| compound | space group | functional | result |
|---|---|---|---|
| Hf2TiPd4Sb4 | No. 121 | r2SCAN meta-GGA | single-crystal elastic constant C11 160 GPa; single-crystal elastic constant C12 94.9 GPa; single-crystal elastic constant C13 91.8 GPa; single-crystal elastic constant C33 166 GPa; single-crystal elastic constant C44 51.5 GPa; single-crystal elastic constant C66 58.5 GPa |
| Ag2BeGeSe4 | No. 82 | r2SCAN meta-GGA | single-crystal elastic constant C16 -0.4 GPa |
| Ag2B2SeS3 | No. 5 | r2SCAN meta-GGA | single-crystal elastic constant C46 -10.1 GPa |
| Sr6Fe(CN2)2N3 | No. 18 | r²SCAN and PBEsol+U | single-crystal elastic constant C44 22.0 GPa; single-crystal elastic constant C55 27.1 GPa; single-crystal elastic constant C66 31.0 GPa |
| Cu3VO6 | No. 36 | r²SCAN and HSE06 | single-crystal elastic constant C44 19.6 GPa; single-crystal elastic constant C55 36.5 GPa; single-crystal elastic constant C66 21.8 GPa |
| LaRhTe | No. 216 | r²SCAN+rVV10 and r²SCAN | single-crystal elastic constant C11 177 GPa; single-crystal elastic constant C12 57.0 GPa; single-crystal elastic constant C44 24.2 GPa |
| Ba3MgMo2O9 | No. 5 | r²SCAN+U and HSE06 | single-crystal elastic constant C11 246 GPa; single-crystal elastic constant C12 80.5 GPa; single-crystal elastic constant C13 72.0 GPa; single-crystal elastic constant C22 250 GPa; single-crystal elastic constant C23 74.4 GPa; single-crystal elastic constant C33 252 GPa |
| Sr3Co2TaO9 | C2 | r²SCAN+U and HSE06 | single-crystal elastic constant C46 -16.3 GPa |
| Ga2AlAsSe3 | No. 8 | r²SCAN+rVV10 and r²SCAN | single-crystal elastic constant C44 34.9 GPa; single-crystal elastic constant C55 24.6 GPa; single-crystal elastic constant C66 18.6 GPa; single-crystal elastic constant C15 -1.2 GPa; single-crystal elastic constant C25 4.8 GPa; single-crystal elastic constant C35 -12.7 GPa |
| InGeSbO6 | P42nm | r2SCAN meta-GGA | single-crystal elastic constant C11 271 GPa; single-crystal elastic constant C12 176 GPa; single-crystal elastic constant C13 148 GPa; single-crystal elastic constant C33 463 GPa; single-crystal elastic constant C44 96.8 GPa; single-crystal elastic constant C66 208 GPa |
| Ba2MnSe2F2 | No. 115 | r²SCAN and HSE06 | single-crystal elastic constant C11 94.8 GPa; single-crystal elastic constant C12 25.2 GPa; single-crystal elastic constant C13 39.1 GPa; single-crystal elastic constant C33 60.5 GPa; single-crystal elastic constant C44 33.4 GPa; single-crystal elastic constant C66 21.1 GPa |
| AgCuCdSiSe4 | I-4 | r2SCAN meta-GGA | single-crystal elastic constant C16 -0.7 GPa |
| Na2Ga2GeSe6 | No. 43 | r²SCAN+rVV10 and r²SCAN | single-crystal elastic constant C44 2.9 GPa; single-crystal elastic constant C55 14.8 GPa; single-crystal elastic constant C66 10.8 GPa |
| SrSi6N8 | No. 44 | r2SCAN meta-GGA | single-crystal elastic constant C11 280 GPa; single-crystal elastic constant C12 98.8 GPa; single-crystal elastic constant C13 65.6 GPa; single-crystal elastic constant C22 323 GPa; single-crystal elastic constant C23 75.6 GPa; single-crystal elastic constant C33 384 GPa |
| MgCdSn2P4 | No. 82 | r²SCAN+rVV10 and r²SCAN | single-crystal elastic constant C16 -0.5 GPa |
| MgHg2Se3 | Imm2 | r²SCAN+rVV10 and r²SCAN | single-crystal elastic constant C11 77.1 GPa; single-crystal elastic constant C12 34.2 GPa; single-crystal elastic constant C13 47.9 GPa; single-crystal elastic constant C22 74.7 GPa; single-crystal elastic constant C23 46.1 GPa; single-crystal elastic constant C33 60.8 GPa |
| Sr3Ga3SbSi2O14 | P321 | r2SCAN meta-GGA | single-crystal elastic constant C11 163 GPa; single-crystal elastic constant C12 75.3 GPa; single-crystal elastic constant C13 80.5 GPa; single-crystal elastic constant C33 210 GPa; single-crystal elastic constant C44 55.6 GPa; single-crystal elastic constant C14 -4.3 GPa |
| BaSrMgBi2 | No. 36 | r²SCAN+rVV10 and r²SCAN | single-crystal elastic constant C11 72.1 GPa; single-crystal elastic constant C12 26.4 GPa; single-crystal elastic constant C13 20.9 GPa; single-crystal elastic constant C22 56.6 GPa; single-crystal elastic constant C23 18.9 GPa; single-crystal elastic constant C33 33.6 GPa |
| Mg2TeS | No. 156 | r²SCAN+rVV10 and r²SCAN | single-crystal elastic constant C11 70.1 GPa; single-crystal elastic constant C12 37.4 GPa; single-crystal elastic constant C13 32.3 GPa; single-crystal elastic constant C33 73.3 GPa; single-crystal elastic constant C44 13.5 GPa; single-crystal elastic constant C14 -1.8 GPa |
| AgCd2GaTe4 | No. 121 | r²SCAN+rVV10 and r²SCAN | single-crystal elastic constant C11 58.5 GPa; single-crystal elastic constant C12 39.0 GPa; single-crystal elastic constant C13 39.8 GPa; single-crystal elastic constant C33 56.7 GPa; single-crystal elastic constant C44 21.0 GPa; single-crystal elastic constant C66 21.3 GPa |
| CdBe2Se3 | Fdd2 | r2SCAN meta-GGA | single-crystal elastic constant C11 120 GPa; single-crystal elastic constant C12 31.9 GPa; single-crystal elastic constant C13 51.7 GPa; single-crystal elastic constant C22 125 GPa; single-crystal elastic constant C23 51.2 GPa; single-crystal elastic constant C33 94.0 GPa |
| beta-K2Hg3Ge2S8 | - | r²SCAN+rVV10 and r²SCAN | single-crystal elastic constant C44 12.5 GPa; single-crystal elastic constant C55 12.5 GPa; single-crystal elastic constant C66 13.1 GPa; single-crystal elastic constant C15 2.9 GPa; single-crystal elastic constant C25 2.1 GPa; single-crystal elastic constant C35 5.3 GPa |
| K2Al2Si3O10 | Fdd2 | r2SCAN meta-GGA | single-crystal elastic constant C11 44.8 GPa; single-crystal elastic constant C12 31.9 GPa; single-crystal elastic constant C13 15.1 GPa; single-crystal elastic constant C22 56.4 GPa; single-crystal elastic constant C23 6.2 GPa; single-crystal elastic constant C33 78.0 GPa |
| Bi4Ti3O12 | No. 7 | r2SCAN meta-GGA | single-crystal elastic constant C11 129 GPa; single-crystal elastic constant C12 76.4 GPa; single-crystal elastic constant C13 48.2 GPa; single-crystal elastic constant C22 205 GPa; single-crystal elastic constant C23 15.6 GPa; single-crystal elastic constant C33 154 GPa |
| CaTaO2N | Pmc21 | r2SCAN meta-GGA | single-crystal elastic constant C11 380 GPa; single-crystal elastic constant C12 97.6 GPa; single-crystal elastic constant C13 92.8 GPa; single-crystal elastic constant C22 304 GPa; single-crystal elastic constant C23 89.2 GPa; single-crystal elastic constant C33 298 GPa |
| Ba2MgSb2 | No. 36 | r²SCAN+rVV10 and r²SCAN | single-crystal elastic constant C44 15.3 GPa; single-crystal elastic constant C55 25.6 GPa; single-crystal elastic constant C66 27.1 GPa |
| Mn2VO3(PO4) | No. 8 | r²SCAN+U and HSE06 | single-crystal elastic constant C44 66.3 GPa; single-crystal elastic constant C55 50.3 GPa; single-crystal elastic constant C66 36.0 GPa; single-crystal elastic constant C15 12.8 GPa; single-crystal elastic constant C25 17.7 GPa; single-crystal elastic constant C35 6.3 GPa |
| BaCa2SbAs | No. 99 | r²SCAN+rVV10 and r²SCAN | single-crystal elastic constant C11 55.3 GPa; single-crystal elastic constant C12 12.0 GPa; single-crystal elastic constant C13 22.5 GPa; single-crystal elastic constant C33 31.1 GPa; single-crystal elastic constant C44 4.8 GPa; single-crystal elastic constant C66 19.8 GPa |
| NbSeI | No. 160 | r²SCAN+rVV10 and HSE06 | single-crystal elastic constant C11 85.0 GPa; single-crystal elastic constant C12 27.7 GPa; single-crystal elastic constant C13 23.8 GPa; single-crystal elastic constant C33 93.1 GPa; single-crystal elastic constant C44 25.9 GPa; single-crystal elastic constant C14 4.7 GPa |
| LaMg2NbN4 | No. 31 | r2SCAN meta-GGA | single-crystal elastic constant C44 41.8 GPa; single-crystal elastic constant C55 62.2 GPa; single-crystal elastic constant C66 53.2 GPa |
| K3O(NO2) | I4cm | r2SCAN meta-GGA | single-crystal elastic constant C11 36.5 GPa; single-crystal elastic constant C12 20.9 GPa; single-crystal elastic constant C13 13.1 GPa; single-crystal elastic constant C33 56.2 GPa; single-crystal elastic constant C44 11.9 GPa; single-crystal elastic constant C66 15.4 GPa |
| Tl3Cu3Ta2S8 | No. 5 | r²SCAN+rVV10 and r²SCAN | single-crystal elastic constant C11 33.8 GPa; single-crystal elastic constant C12 12.1 GPa; single-crystal elastic constant C13 14.3 GPa; single-crystal elastic constant C22 93.9 GPa; single-crystal elastic constant C23 19.1 GPa; single-crystal elastic constant C33 35.8 GPa |